First-principles data

r2SCAN+rVV10 predicts that BaZn (P63/mmc) has a D(E_F) of 0.43 per eV per atom and a γ_band of 2.00 mJ/(mol K²). HSE06 predicts that Ca5V3O12(O2) (P63/m) has a theoretical band-gap energy of 2.33 eV. HSE06 gives interstitial H in MgCuAs (P4/nmm) an acceptor ionization energy (−1/0) of 0.00 eV and a (−1/0) defect level below the bottom of the conduction band of 0.23 eV. r2SCAN gives Ni4AuZn3 (Pmma) a gold electric field gradient (V_zz) of -2.92 ×10²¹ V/m², a η_Q(Au) of 0.43, an Au quadrupolar coupling constant C_Q (absolute value) of 38.6 MHz and a highest ν_NQR(Au) of 19.9 MHz. r2SCAN gives W on Hf's site next to interstitial O in monoclinic HfO2 (P21/c) (remark: W_Hf–O_i(+2) is lower with its parts further apart) a metastable (+2/+3) defect level above the top of the valence band of -0.04 eV. r2SCAN predicts that the 197Au nuclear gamma resonance (NGR) spectrum of titanium vanadium gold nitride Ti2VAuN (P4/mmm) has an Au quadrupole splitting of -0.16 mm/s, a gold electric field gradient (V_zz) of -1.52 ×10²¹ V/m² and a η_Q(Au) of 0.00. r2SCAN+rVV10 gives LiAlP2S6 (C2/c) a P rms displacement from equilibrium along a, ⟨u_a²⟩^(1/2), at 298 K of 0.084 angstrom, an rms displacement of P along the b axis at 298 K of 0.084 angstrom, a square root of the c-axis mean-square displacement (MSD) of P at 298 K of 0.115 angstrom, a S rms displacement from equilibrium along a, ⟨u_a²⟩^(1/2), at 298 K of 0.110 angstrom, an rms displacement of S along the b axis at 298 K of 0.099 angstrom and a square root of the c-axis mean-square displacement (MSD) of S at 298 K of 0.119 angstrom. r2SCAN predicts that the praseodymium iridium boride PrIr2B2 (Fddd) has an iridium electric field gradient (V_zz) of 21.6 ×10²¹ V/m², a η_Q(Ir) of 0.54, an Ir quadrupolar coupling constant C_Q (absolute value) of 426 MHz and a highest ν_NQR(Ir) of 223 MHz. r2SCAN+rVV10 with HSE06 band edges predicts that a cubic ZnS(110)/Bi2Te2Se(0001) junction (remark: this method missed its lab check) has a conduction band offset E_c(film) − E_c(substrate) of 2.09 eV. r2SCAN predicts that Zr-Si-W metallic glass (30 at.% Si and 13 at.% W, balance Zr) (remark: a learned potential made the glass; the density missed its lab check) has an elastic modulus of 118.937 GPa, a mean coordination by solid-angle shells of 11.953 and a mean bond length by solid-angle shells of 3.019 Å. r2SCAN+rVV10 with HSE06 band edges predicts that 1L Bi2Se3 in contact with Ti(0001) (remark: the sheet didn't stay whole; this method failed a lab check: a barrier's change between two contacts, against spectra) has an n-type SBH of -0.725 eV. r2SCAN+SOC gives the yttrium iron silicide YFe2Si2 (I4/mmm) an orbital moment μ_L of Y for spins parallel to the c axis of 0.004 μB, an orbital moment μ_L of Fe for spins parallel to the c axis of 0.066 μB, an orbital moment μ_L of Si for spins parallel to the c axis of -0.001 μB, a m_orb(Y) for M ∥ a of 0.011 μB, a m_orb(Fe) for M ∥ a of 0.065 μB and a m_orb(Si) for M ∥ a of -0.002 μB.